Q: What does DFT-PBE give for the Hf₃Ge₂ (100) surface (P4/mbm, no. 127) (3.6 Å thick) (remark: doubtful: it includes the strain energy of another functional's geometry)?
A: The specific surface energy is 2.20 J/m².

Q: What does DFT-PBEsol give for the GeZrO₄ (010) surface (Cmmm, no. 65) (10.0 Å thick)?
A: The specific surface energy is 1.26 J/m².

Q: What does PET-OMat-S (machine-learned potential) give for the B₂AsSb (112̄0) surface (R3m, no. 160) (7.1 Å thick)?
A: The specific surface energy is 1.17 J/m².

Q: What does WC give for the Ti₂Ag (101) surface (I4/mmm, no. 139) (11.4 Å thick) (remark: doubtful: it includes the strain energy of another functional's geometry)?
A: The specific surface energy is 2.06 J/m².

Q: What does PBE+D3 give for the SnPbGe₂ (112̄0) surface (P3m1, no. 156) (6.7 Å thick)?
A: The specific surface energy is 0.62 J/m².

Q: What does rigid-ion Morse (force field) give for the (100) surface of MgZn4O5 (C2/m) (4.3 Å film)?
A: The specific surface energy is 2.88 J/m².

Task: estimate the DFT-PBE result for the In₃PAs₂ (112̄0) surface (P3m1, no. 156) (8.6 Å thick).
Answer: specific surface energy 0.46 J/m²

Q: What does EAM (force field) give for the (11-20) surface of TiCu (P-6m2) (7.9 Å film)?
A: The specific surface energy is 1.66 J/m².